LAK on r²SCAN geometries predicts that an O atom (bonded to 1 In and 3 Ga; to 1 In and 2 Ga without the defect; 3.44 Å from the defect) at an O vacancy holding one H (charge -1; as H on metal; the missing O was bonded to 1 In, 1 Ga and 2 Zn; nearest metals Ga at 2.0 Å, In at 2.1 Å, Zn at 2.3 Å, Zn at 2.4 Å and In at 3.6 Å) in amorphous InGaZnO4 (remark: such values missed their lab check; a learned potential made the glass; it may ionize in a larger cell; metals trap two of the electrons, and in HSE06 such forms are almost never as stable as charge +1) has a C_Q (e²qQ/h) of ¹⁷O of -2.05 MHz.